Simulation summary

Calculations on polar orthorhombic (Pca21) HfO2 with Lu on 12.5% of the cation sites and Nb on 12.5% of the cation sites (stress-free, one quasi-random Hf24Lu4Nb4O64 cell) with r2SCAN+rVV10 yield an effective coordination number of O of 3.3 and a mean bond length of O of 2.123 Å. With r2SCAN+rVV10, we obtain for Ga-doped tetragonal (P42/nmc) Hf₀.₅Zr₀.₅O₂ with Ga on 6.25% of cation sites and compensating vacancies on 1.56% of O sites (coherent with the (111) plane of the polar phase at 0% biaxial strain, in its own most stable orientation, one SQS supercell (Hf₁₅Zr₁₅Ga₂O₆₃)) (remark: the tetragonal cell is distorted, and is tetragonal only on average) an effective coordination number of O of 3.1 and a mean bond length of O of 2.118 Å. With r2SCAN+rVV10, we obtain for polar orthorhombic ZrO₂ (space group Pca2_1) with 6.25% of the cations replaced by Y and 6.25% by Ta ((001) film, 0% biaxial strain, one Zr₂₈Y₂Ta₂O₆₄ SQS) an effective coordination number of O of 3.4 and a mean bond length of O of 2.141 Å. Calculations on tetragonal (P42/nmc) Hf0.5Zr0.5O2 with Ba on 6.25% of the cation sites and compensating vacancies on 3.12% of the O sites (clamped to the polar phase's (111) plane at +2% biaxial strain, in its own lowest orientation, one quasi-random Hf15Zr15Ba2O62 cell) with r2SCAN+rVV10 (remark: the tetragonal cell is distorted, and is tetragonal only on average) yield an effective coordination number of O of 3.2 and a mean bond length of O of 2.149 Å. Calculations on Cd-doped m-Hf₀.₅Zr₀.₅O₂ (P21/c), 3.12 cat% Cd, with 1.56% compensating O vacancies (0 GPa, Zr₁₆Hf₁₅CdO₆₃ quasirandom supercell, single configuration) with r2SCAN+rVV10 yield an effective coordination number of O of 3.4 and a mean bond length of O of 2.134 Å. Calculations on scandium and tantalum co-doped tetragonal-phase ZrO₂ (P42/nmc), at 12.5% and 12.5% of cation sites, respectively (0 GPa, Zr₂₄Sc₄Ta₄O₆₄ quasirandom supercell, single configuration) with r2SCAN+rVV10 yield an effective coordination number of O of 3.1 and a mean bond length of O of 2.121 Å. With r2SCAN+rVV10, we obtain for tetragonal (P42/nmc) Hf0.5Zr0.5O2 with La on 6.25% of the cation sites and compensating vacancies on 1.56% of the O sites (clamped to the polar phase's (111) plane at -1% biaxial strain, in its own lowest orientation, one quasi-random Hf15Zr15La2O63 cell) (remark: the tetragonal cell is distorted, and is tetragonal only on average) an effective coordination number of O of 3.3 and a mean bond length of O of 2.145 Å. Calculations on the polar Pca2₁ phase of Hf₀.₅Zr₀.₅O₂ with 18.8 cat.% Tm and compensating vacancies on 4.69% of O sites (0 GPa, Hf₁₃Zr₁₃Tm₆O₆₁ quasirandom supercell, single configuration) with r2SCAN+rVV10 (remark: the polar phase is strongly distorted) yield an effective coordination number of O of 3.4 and a mean bond length of O of 2.151 Å. Calculations on P21/c Hf₀.₅Zr₀.₅O₂ with 6.25% of the cations replaced by Si (0 GPa, Hf₁₅Zr₁₅Si₂O₆₄ quasirandom supercell, single configuration) with r2SCAN+rVV10 yield an effective coordination number of O of 3.1 and a mean bond length of O of 2.076 Å. With r2SCAN+rVV10, we obtain for dual cation-doped m-ZrO₂ (P21/c) with Al on 12.5% and Si on 6.25% of cation sites and charge-compensating vacancies on 3.12% of O sites (0 GPa, Zr₂₆Al₄Si₂O₆₂ quasirandom supercell, single configuration) an effective coordination number of O of 2.9 and a mean bond length of O of 2.035 Å. Calculations on tetragonal (P42/nmc) ZrO2 with Y on 6.25% of the cation sites, Gd on 6.25% of the cation sites and compensating vacancies on 3.12% of the O sites (stress-free, one quasi-random Zr28Y2Gd2O62 cell) with r2SCAN+rVV10 yield an effective coordination number of O of 3.5 and a mean bond length of O of 2.172 Å. Calculations on yttrium and niobium co-doped tetragonal-phase HfO₂ (P42/nmc), at 3.12% and 3.12% of cation sites, respectively (0 GPa, Hf₃₀YNbO₆₄ quasirandom supercell, single configuration) with r2SCAN+rVV10 yield an effective coordination number of O of 3.2 and a mean bond length of O of 2.133 Å. Calculations on the polar Pca2₁ phase of Hf₀.₅Zr₀.₅O₂ with 6.25 cat.% Ca and compensating vacancies on 3.12% of O sites ((001) film, -2% biaxial strain, one Hf₁₅Zr₁₅Ca₂O₆₂ SQS) with r2SCAN+rVV10 yield an effective coordination number of O of 3.4 and a mean bond length of O of 2.120 Å. With r2SCAN+rVV10, we obtain for polar orthorhombic HfO₂ whose cation sites are 6.25% Gd and 3.12% Ti, with 1.56% of the O sites vacant to compensate (0 GPa, Hf₂₉Gd₂TiO₆₃ quasirandom supercell, single configuration) an effective coordination number of O of 3.4 and a mean bond length of O of 2.129 Å. With r2SCAN+rVV10, we obtain for antipolar Pbca ZrO₂ co-doped with 6.25% Al and 6.25% Y on the cation sublattice and charge-compensated by 3.12% vacancies on the O sublattice (0 GPa, Zr₂₈Al₂Y₂O₆₂ quasirandom supercell, single configuration) an effective coordination number of O of 3.3 and a mean bond length of O of 2.126 Å. With r2SCAN+rVV10, we obtain for layered hexagonal AlN (layers constrained to be planar) co-doped with 4.17% Mg on the cation sublattice and 4.17% O on the anion sublattice (0 GPa, Al₄₆Mg₂N₄₆O₂ quasirandom supercell, single configuration) an effective coordination number of O of 4.2 and a mean bond length of O of 1.963 Å.